First-principles data

## Rb$_{4}$MgP$_{2}$ (R$\bar{3}$m, rhombohedral)
r²SCAN results
lowest ω$_{opt}$(Γ) (< 0 if imaginary): 37.65 cm^-1

## Ba$_{2}$InAsO$_{6}$ (Fm$\bar{3}$m, cubic)
GGA-PBEsol results
bulk modulus B: 148 GPa

## BaRh$_{2}$GaAs (I4mm, tetragonal)
optB88-vdW results
heat of formation: -0.71 eV/atom

## Ga2AlB3N2P4 (Cm)
GGA-PBEsol results
volume: 13.1 A^3/atom

## ramsdellite TiO$_{2}$ (Pnma, orthorhombic), biaxially strained by +1.2% in the (100) plane
r²SCAN results
ε(0): 66.9
experimental value: unstrained TiO2 (phase not stated): static permittivity = 100 (same at 1 MHz)

## CeFeGe$_{3}$ (I4mm, tetragonal), uniaxial [001] strain of -2%
GGA-PBEsol results
remark: without LO-TO splitting
highest phonon wavenumber at q = 0 (without LO–TO splitting): 339 cm^-1

## ordered Sc$_{0.5}$Al$_{0.5}$N (R$\bar{3}$m, rhombohedral), biaxially strained by +1% in the (0001) plane
HSE results
theoretical E$_{g}$^dir: 2.777 eV

## Nb3Ru4Al (Cmmm)
GGA-PBEsol results
heat of formation: -0.39 eV/atom

## AgAsSe (P$\bar{3}$m1, trigonal)
GGA-PBEsol results
density of states N(E) averaged over approximately E$_{F}$ ± 0.2 eV: 0.382 states/eV per atom
single-crystal elastic constant C11: 53.55 GPa
single-crystal elastic constant C12: 61.02 GPa
single-crystal elastic constant C13: 51.90 GPa
single-crystal elastic constant C33: 99.71 GPa
single-crystal elastic constant C44: 15.39 GPa

## ordered Sn$_{0.25}$Ge$_{1.75}$C (P3m1, trigonal), uniaxial strain ∥ [11$\bar{2}$0]: +1%, transverse dimensions constant
GFN1-xTB (tight binding) results
theoretical E$_{g}$: 0.00 eV

## NaO$_{2}$Cl (C2/c, monoclinic)
r²SCAN results
ε(0): 4.5

## KAg$_{2}$PSe$_{4}$ (I$\bar{4}$2m, tetragonal)
PET-OMat-S+D3(BJ) (machine-learned potential) results
remark: without LO-TO splitting
highest phonon wavenumber at q = 0 (without LO–TO splitting): 399 cm^-1

## FrAu$_{2}$CuSe$_{2}$ (C2/m, monoclinic), uniaxial [010] strain of +2%
r²SCAN results
remark: without LO-TO splitting
highest phonon wavenumber at q = 0 (without LO–TO splitting): 301 cm^-1

## HfTi$_{5}$W$_{2}$Zn$_{4}$ (I4/mmm, tetragonal)
PET-OMat-S (machine-learned potential) results
remark: without LO-TO splitting
highest phonon wavenumber at q = 0 (without LO–TO splitting): 274 cm^-1

## ordered Zr$_{0.5}$Ti$_{0.5}$V$_{5}$ (C2/m, monoclinic)
WC results
volume: 14.1 A^3/atom

## Zr$_{2}$Co$_{2}$Cu (Immm, orthorhombic)
GGA-PBEsol results
volume: 14.9 A^3/atom

## BaPdO$_{3}$ (P6$_{3}$22, hexagonal)
GGA-PBEsol results
harmonic mean of the directional hole effective masses: 2.048 m_0
shear modulus (VRH average): 34.69 GPa
VRH Young's modulus: 92.39 GPa
single-crystal elastic constant C11: 115.6 GPa
single-crystal elastic constant C12: 70.76 GPa

## GeS$_{2}$ (P6$_{3}$/mmc, hexagonal)
LDA results
remark: doubtful: it includes the strain energy of another functional's geometry
ΔE (vs. I$\bar{4}$2d phase): 291.9 meV/atom

## Hf$_{2}$RhGa (P4/mmm, tetragonal)
GGA-PBEsol results
theoretical E$_{g}$: 0.00 eV

## BaZn2O3 (Immm)
HSE results
theoretical density: 6.547 g/cm^3
nearest-neighbor distance averaged over all atoms: 2.141 Å
lattice constant a: 3.518 Å
unit-cell edge length b: 4.328 Å
c: 10.53 Å
average Ba-site bond length (8 nearest neighbors): 2.817 Å

## BiGaO$_{3}$ (Cm, monoclinic)
rev-vdW-DF2 results
volume: 13.1 A^3/atom

## KHgInBr6 (P312)
TASK results
CBM effective mass: 1.05 m_0

## HfV$_{2}$C$_{2}$N (P3m1, trigonal)
TPSS results
remark: doubtful: it includes the strain energy of another functional's geometry
heat of formation: -0.91 eV/atom

## Ba2AlTaO6 (Fm-3m), +1.5% uniaxial strain along [001], other dimensions held
HSE06+BSE results
lowest direct exciton binding energy: 0.731 eV
index of refraction n at a wavelength of 589 nm accounting for electron-hole attraction: 2.247